First-principles data

According to DFT (r2SCAN), Zn (space group No. 12) has a perceptual lightness L* of 90, an a* (CIELAB colour) of 0.00, a b* of -5 and a CIE 1976 a,b chroma of 5. According to DFT (r2SCAN), PtCaP (space group No. 109) has an imaginary dielectric function ε$_{2}$ (interband only) at 0.5 eV of 48, an imaginary dielectric function ε$_{2}$ (interband only) at 0.75 eV of 12, an imaginary dielectric function ε$_{2}$ (interband only) at 1 eV of 6.9, an imaginary dielectric function ε$_{2}$ (interband only) at 1.25 eV of 18, an imaginary dielectric function ε$_{2}$ (interband only) at 1.5 eV of 12 and an imaginary dielectric function ε$_{2}$ (interband only) at 2 eV of 16. According to DFT (r2SCAN), Au$_{3}$Y (space group No. 59) has a perceptual lightness L* of 82, an a* (CIELAB colour) of 0.00, a b* of 12 and a CIE 1976 a,b chroma of 12. According to DFT (r2SCAN), Sc$_{3}$S (space group No. 63) has a net magnetic moment μ of 0.0 Bohr magnetons per atom. At the DFT (r2SCAN) level, TcRe (space group No. 187) shows an electron occupation of the 5d subshell per rhenium atom of 5.9, an occupied Re 5d band centre relative to E$_{F}$ of -2.98 eV, an electron occupation of the 4d subshell per technetium atom of 6.1 and an occupied Tc 4d band centre relative to E$_{F}$ of -2.64 eV. At the r2SCAN+rVV10 level, Ba3SmInS6 (space group R-3c) shows a bulk modulus of 54 GPa. According to DFT (r2SCAN), PdMn$_{4}$Ta$_{5}$ (space group No. 123) has an imaginary dielectric function ε$_{2}$ (interband only) at 3 eV of 26 and an imaginary dielectric function ε$_{2}$ (interband only) at 5 eV of 15. According to DFT (r2SCAN), AlCu$_{3}$ (space group No. 47) has an ω$_{p}$ of 8.55 eV, a square root of the mean-square Fermi velocity of 11.2 ×10⁵ m/s, a bulk resistivity × electron mean free path of 7.69 ×10⁻¹⁶ Ω m², a lowest Drude plasma frequency of 8.35 eV, a maximum plasma frequency of 8.92 eV and a resistivity × MFP along the best axis of 7.26 ×10⁻¹⁶ Ω m². At the r2SCAN+rVV10 level, C$_{10}$H$_{17}$NO$_{6}$ (space group No. 4) shows an electron occupation of the 2p subshell per carbon atom of 2.6, a barycentre of the filled part of the C 2p band referenced to the valence band edge E$_{v}$ of -5.01 eV, an electron occupation of the 1s subshell per hydrogen atom of 0.6, a barycentre of the filled part of the H 1s band referenced to the valence band edge E$_{v}$ of -4.95 eV, an electron occupation of the 2p subshell per oxygen atom of 4.6 and a barycentre of the filled part of the O 2p band referenced to the valence band edge E$_{v}$ of -3.42 eV. According to r2SCAN + SOC, Cr$_{2}$MoV (space group No. 216) has a m$_{orb}$(V) for M ∥ a of -0.019 μB and a m$_{orb}$(Mo) for M ∥ a of -0.009 μB. At the r2SCAN+rVV10 level, TlLiCl$_{4}$ (space group No. 12) shows a bulk modulus of 19 GPa. At the DFT (r2SCAN) level, LaSi$_{3}$ (space group No. 63) shows an energy width ΔE of the hyperbolic window of 0.00 eV and an absorptive part ε$_{2}$ of the interband dielectric function averaged from 800 to 2500 nm of 33. According to hybrid DFT (HSE06), anticotunnite Mg$_{2}$Si has a calculated band-gap energy of 0.0 eV. When Mg2Si (antifluorite, Fm-3m) is measured, the band gap is 0.77 eV (0 K, indirect). According to DFT (r2SCAN), TaWFe4 (space group F-43m) has a heat of formation of 0.0 eV/atom. At the DFT (r2SCAN) level, PaNa$_{3}$O$_{4}$ (space group No. 69) shows an elastic shear modulus of 47.2 GPa, a Young modulus of 116 GPa, a Poisson's coefficient ν of 0.23, a crystallographic density D$_{x}$ of 5.59 g/cm3, a bulk modulus B of 66.6 GPa and a universal anisotropy index A^U of 0.50. At the r2SCAN+rVV10 level, Al$_{2}$CdTe$_{3}$Se (space group No. 1) shows a hole effective mass at 21° from the normal to the ac plane of 0.48 m_0, a m$_{h}$* at 16° from [10$\bar{1}$] of 0.93 m_0 and a m$_{h}$* at 8° from [1$\bar{1}$1] of 3.9 m_0. At the r2SCAN+rVV10 level, PuAuKS$_{3}$ (space group No. 63) shows a heat of formation of -1.4 eV/atom. At the DFT (r2SCAN) level, Ru$_{4}$Ta$_{3}$Ti (space group No. 47) shows a perceptual lightness L* of 77, an a* (CIELAB colour) of -2, a b* of -5 and a CIE 1976 a,b chroma of 5. According to DFT (r2SCAN), Co2GeS4 (space group Fd-3m) has an elastic constant C$_{11}$ of 119 GPa, an elastic constant C$_{12}$ of 90.8 GPa and an elastic constant C$_{44}$ of 48.7 GPa. At the DFT (r2SCAN) level, Ta5W4Mo (space group P4/mmm) shows an absorption cross section per unit volume of a small sphere in water from 400 to 700 nm of 14 μm²/μm³ and an absorption cross section per unit volume of a small sphere in water from 700 to 1350 nm of 4.5 μm²/μm³. According to DFT (r2SCAN), Sn-119 Mossbauer data on SnRhYb (space group No. 189) has a Sn Mössbauer isomer shift with respect to CaSnO$_{3}$ or SnO$_{2}$ of 1.78 mm/s, a tin quadrupole splitting Δ of -0.12 mm/s, a principal EFG component V$_{zz}$ at the Sn site of 1.45 ×10²¹ V/m² and a η$_{Q}$(Sn) of 0.42. At the r2SCAN+rVV10 level, PbHgNpBr6 (space group P-31c) shows an ab-plane effective electron mass of 43 m_0. According to DFT (r2SCAN), AlAu$_{4}$Mg$_{2}$Ba (space group No. 166) has a heat of formation of -0.6 eV/atom. According to DFT (r2SCAN), Al$_{2}$AgTi (space group No. 123) has a bulk modulus of 119 GPa. At the r2SCAN+U level, Cr$_{2}$ScBiO$_{6}$ (space group No. 146) shows a mean atomic volume of 11 Å^3/atom. At the DFT (r2SCAN) level, Ta5B2P (space group I4/mcm) shows an unscreened plasma energy of the conduction electrons of 3.52 eV, a first (lowest) plasmon energy of 22.95 eV, a total solar absorptance of an opaque surface of 44 %, a luminous transmittance T$_{lum}$ for a 10 nm thin film of 22 %, an energy width ΔE of the hyperbolic window of 0.00 eV and an absorptive part ε$_{2}$ of the interband dielectric function averaged from 800 to 2500 nm of 41. According to DFT (r2SCAN), Co$_{4}$Ti$_{4}$Si$_{7}$ (space group No. 139) has an avg. Bader vol. (Ti) of 10.2 Å^3, an avg. Bader vol. (Co) of 12.1 Å^3 and an avg. Bader vol. (Si) of 14.2 Å^3. According to DFT (r2SCAN), Co$_{3}$Dy$_{2}$Ge$_{5}$ (space group No. 15) has an ω$_{p}$ of 2.40 eV, a square root of the mean-square Fermi velocity of 2.79 ×10⁵ m/s, a bulk resistivity × electron mean free path of 26.8 ×10⁻¹⁶ Ω m², a lowest Drude plasma frequency of 2.31 eV, a maximum plasma frequency of 2.45 eV and a resistivity × MFP along the best axis of 26.1 ×10⁻¹⁶ Ω m². At the DFT (r2SCAN) level, Mn2NiPt8 (space group C2/m) shows a DOS at the Fermi level (SOC included) of 0.84 per eV per atom and a binding energy per atom relative to free atoms (SOC included) of 5.06 eV/atom. At the DFT (r2SCAN) level, InZr$_{3}$Hf$_{4}$ (space group No. 71) shows an electron occupation of the 5p subshell per indium atom of 2.6 and an occupied In 5p band centre relative to E$_{F}$ of -2.33 eV. At the DFT (r2SCAN) level, RhNi$_{4}$ (space group No. 87) shows an absorption cross section per unit volume of a small sphere in water from 400 to 700 nm of 11 μm²/μm³ and an absorption cross section per unit volume of a small sphere in water from 700 to 1350 nm of 3.0 μm²/μm³. According to r2SCAN+rVV10, Ce$_{2}$RbSe$_{6}$ (space group No. 71) has an average Bader charge of Rb of 0.82 e, an average Bader charge of Ce of 1.83 e and an average Bader charge of Se of -0.75 e.